r²SCAN and r²SCAN+rVV10 predicts that monoclinic ordered Hf0.5Ti0.5S3 (No. 6) has a highest polar longitudinal frequency of 575 cm-1.
DFT-r2SCAN predicts that orthorhombic Al4La4O15SrTi (No. 65) has a highest polar longitudinal frequency of 783 cm-1.
r²SCAN and HSE06 predicts that rhombohedral F6GePd (No. 148) has a highest polar longitudinal frequency of 681 cm-1.
DFT-r2SCAN gives MgZnPtO4 (Imma) a highest polar longitudinal frequency of 687 cm-1.
DFT-r2SCAN predicts that orthorhombic potassium lithium aluminum phosphide (K2LiAlP2) (No. 72) has a highest polar longitudinal frequency of 435 cm-1.
r²SCAN and r²SCAN+rVV10 gives tetragonal magnesium indium aluminum selenide (MgInAlSe4) (No. 82) a highest polar longitudinal frequency of 392 cm-1.
r²SCAN and r²SCAN+rVV10 gives BaSr3Bi2O (I4mm) a highest polar longitudinal frequency of 301 cm-1.
r²SCAN+U and HSE06 predicts that tetragonal barium strontium chromium oxide (BaSr2CrO5) (No. 140) has a highest polar longitudinal frequency of 796 cm-1.
r²SCAN+U and HSE06 predicts that rhombohedral iron scandium indium oxide (FeScIn2O6) (No. 146) has a highest polar longitudinal frequency of 671 cm-1.
DFT-r2SCAN predicts that wurtzite GaN (P63mc) has a highest polar longitudinal frequency of 739 cm-1. In the lab, it shows a zone-centre LO phonon of 92 meV, or 742 cm⁻¹.
DFT-r2SCAN gives monoclinic O6Te2Th (No. 14) a highest polar longitudinal frequency of 802 cm-1.
r²SCAN+U and HSE06 gives orthorhombic magnesium iron chromium oxide (MgFeCrO4) (No. 74) a highest polar longitudinal frequency of 707 cm-1.
r²SCAN and r²SCAN+rVV10 predicts that tetragonal ordered Ga0.5Al0.5Sb (No. 122) has a highest polar longitudinal frequency of 324 cm-1.
r²SCAN and r²SCAN+rVV10 gives orthorhombic C5H4O4 (No. 63) a highest polar longitudinal frequency of 3243 cm-1.
r²SCAN+U and HSE06 predicts that huntite-type B4Cr3O12Y has a highest polar longitudinal frequency of 1449 cm-1.
r²SCAN and HSE06 gives monoclinic As2BaCu2O8 (No. 14) a highest polar longitudinal frequency of 880 cm-1.